Simulation summary

With DFT (LDA), we obtain for the (0001) surface of Pd3Ni (space group P63/mmc) (8.8 Å film) a work function of 5.54 eV. With DFT-PBEsol, we obtain for a film, in (11-20) orientation, of RuCo2PtAl4 (slab thickness ca. 8 Å, Miller indices {110} in the underlying cubic lattice, Si substitution at the outermost Al positions) a net moment of 0.02 μB/atom. With DFT (r2SCAN), we obtain for the anatase-type ZrO2 (110) surface (5.7 Å slab) an ionization energy of 6.94 eV. Calculations on Sb_As in Mg2Si2P3As (space group #5) (1 of 8 replaced) with DFT (r2SCAN) yield a lattice constant a of 11.79 Å, a lattice constant b of 5.762 Å, a lattice constant c of 5.808 Å, a mean distance from the doped site to its 4 nearest neighbours of 2.636 Å and a change in volume per atom of 0.793 %. Calculations on Bi_Ge (site 1 of 3) in La2Cu4Ge3As (space group #99) (1 of 9 replaced) with DFT (r2SCAN) yield a substitution energy of 0.95 eV. With hybrid DFT (HSE06), we obtain for Sc4Pt2CuZn (space group #12) a volume of 17.8 Å³/atom. With vdW-DF2, we obtain for neutral H_i in BaIrGaO6 (space group #149) (pure-element reservoirs, 27-atom supercell) (remark: doubtful: it includes the strain energy of another functional's geometry) a defect formation energy of -1.18 eV. Calculations on the GaAl4N5 (100) surface (space group #82) (10.4 Å slab) with DFT (r2SCAN) yield a surface energy of 4.37 J/m2.